{"formula": "Y4Ru3Pt", "sg": "P4/mmm", "xc": "r2SCAN", "states at the Fermi level per eV per atom of its element (Y 4d)": 0.32, "states at the Fermi level per eV per atom of its element (Ru 4d)": 0.49, "states at the Fermi level per eV per atom of its element (Pt 5d)": 0.25}
{"formula": "Mg2In8Sn", "sg": "P4/mmm", "xc": "r2SCAN", "states at the Fermi level per eV per atom of its element (In 5s)": 0.14, "states at the Fermi level per eV per atom of its element (In 5p)": 0.31, "states at the Fermi level per eV per atom of its element (Sn 5s)": 0.099, "states at the Fermi level per eV per atom of its element (Sn 5p)": 0.42}
{"formula": "VNi4Pt3", "sg": "I4/mmm", "xc": "r2SCAN", "states at the Fermi level per eV per atom of its element (V 3d)": 1.44, "states at the Fermi level per eV per atom of its element (Ni 3d)": 0.69, "states at the Fermi level per eV per atom of its element (Pt 5d)": 0.46}
{"formula": "Au12In5Si2", "sg": "C2/m", "xc": "r2SCAN", "states at the Fermi level per eV per atom of its element (Au 5d)": 0.064, "states at the Fermi level per eV per atom of its element (In 5s)": 0.084, "states at the Fermi level per eV per atom of its element (In 5p)": 0.27, "states at the Fermi level per eV per atom of its element (Si 3p)": 0.30}